Crystal & Symmetry & Case & Functional & Computed electronic band gap [eV] \\
\hline
tetragonal MgCdO$_2$ & P4/mmm & - & GLLB-SC & 1.80 \\
tetragonal GeSiO$_4$ & P-42$_1$m & (100) face, thickness t = 4.4 Å & HSE06@PBE & 5.63 \\
tetragonal GaNO$_4$ & I-4 & (100) face, thickness t = 9.1 Å & HSE06@PBE & 5.19 \\
CuPt-ordered GaAlAs$_2$ & R3m & (11-20) face, thickness t = 4.0 Å & HSE06@PBE & 2.47 \\